formula	system	functional	remark	result
adsorbate-free Pt(111) surface	ordered monolayer of the sulfonic acid C10H5F17O3S (R-SO3H → RSO3* + ½ H2, R = 1H,1H,2H,2H-perfluorodecyl), 3.75 molecules per nm², 1 per cell	rev-vdW-DF2	not checked against measurements; includes a rearrangement of the surface	reaction energy per molecule (from the uncoated surface and the gas, negative if favourable) -1.06 eV; reaction energy per area (from the uncoated surface and the gas, negative if favourable) -4.0 eV/nm²
bare (100) surface of TiN	ordered monolayer of the phosphonic acid C12H24F3O3P (R-PO(OH)2 → RPO3H* + ½ H2, R = 12,12,12-trifluorododecyl), 3.2 molecules per nm², 2 per cell	optB88-vdW on rev-vdW-DF2 geometries	not checked against measurements	reaction energy per molecule (from the uncoated surface and the gas, negative if favourable) -4.56 eV
bare (10-10) surface of GaN	ordered monolayer of the sulfonic acid C10H5F17O3S (R-SO3H → RSO3* + H*, R = 1H,1H,2H,2H-perfluorodecyl, H* on a surface anion), 3.04 molecules per nm², 1 per cell	r²SCAN+rVV10 on rev-vdW-DF2 geometries	not checked against measurements	reaction energy per molecule (from the uncoated surface and the gas, negative if favourable) -4.96 eV
clean β-Ga2O3 (010) surface	ordered monolayer of the sulfonic acid C10H5F17O3S (R-SO3H → RSO3* + H*, R = 1H,1H,2H,2H-perfluorodecyl, H* on a surface anion), 1.46 molecules per nm², 1 per cell	rev-vdW-DF2	not checked against measurements; the uncoated surface has a lower, rebuilt form	reaction energy per molecule (from the uncoated surface and the gas, negative if favourable) -3.99 eV; reaction energy per area (from the uncoated surface and the gas, negative if favourable) -5.8 eV/nm²
clean wz-ZnO(10-10) surface	ordered monolayer of the thiol C12H10S (R-SH → RS* + H*, R = biphenyl-4-yl, H* on a surface anion), 2.98 molecules per nm², 1 per cell	r²SCAN+rVV10 on rev-vdW-DF2 geometries	not checked against measurements	reaction energy per molecule (from the uncoated surface and the gas, negative if favourable) -2.86 eV
bare (110) surface of NiAl	ordered monolayer of the alcohol C18H38O (R-OH → RO* + ½ H2, R = octadecyl), 3.46 molecules per nm², 2 per cell	r²SCAN+rVV10 on rev-vdW-DF2 geometries	not checked against measurements	reaction energy per molecule (from the uncoated surface and the gas, negative if favourable) -2.30 eV; work function of the uncoated surface 4.86 eV
adsorbate-free Rh(111) surface	ordered monolayer of the carboxylic acid C9H18O2 (R-COOH → RCOO* + ½ H2, R = octyl), 5.36 molecules per nm², 1 per cell	rev-vdW-DF2	not checked against measurements	reaction energy per molecule (from the uncoated surface and the gas, negative if favourable) -1.41 eV; reaction energy per area (from the uncoated surface and the gas, negative if favourable) -7.6 eV/nm²; work function of the uncoated surface 5.46 eV
bare (101)-oriented anatase TiO2 substrate	ordered monolayer of the carboxylic acid C12H24O3 (R-COOH → RCOO* + H*, R = 11-hydroxyundecyl, H* on a surface anion), 2.58 molecules per nm², 1 per cell	r²SCAN+rVV10 on rev-vdW-DF2 geometries	not checked against measurements	reaction energy per molecule (from the uncoated surface and the gas, negative if favourable) -2.41 eV